crystal, symmetry, functional, result
LiAg2Cl3, "I4/mmm, #139", DFT (PBEsol), elastic stiffness c44 3.60 GPa; ν (Hill average) 0.422; longitudinal acoustic velocity (polycrystalline average) 3.576 km s⁻¹; vt (polycrystal) 1.312 km s⁻¹; Debye temperature ΘD from the average sound velocity 165.0 K
YAgCuIn, "F-43m, #216", DFT (PBEsol), elastic stiffness c44 43.14 GPa; ν (Hill average) 0.345; longitudinal acoustic velocity (polycrystalline average) 4.078 km s⁻¹; vt (polycrystal) 1.981 km s⁻¹; Debye temperature ΘD from the average sound velocity 248.4 K
FeIr3Rh12, "P4/mmm, #123", MACE-MPA-0 (machine-learned potential), elastic stiffness c44 194.6 GPa; ν (Hill average) 0.276
ordered YTe0.5S0.5, "P63/mmc, #194", PET-MAD-S 1.6 (machine-learned potential), elastic stiffness c44 60.33 GPa; ν (Hill average) 0.248; longitudinal acoustic velocity (polycrystalline average) 4.774 km s⁻¹; vt (polycrystal) 2.764 km s⁻¹; Debye temperature ΘD from the average sound velocity 312.5 K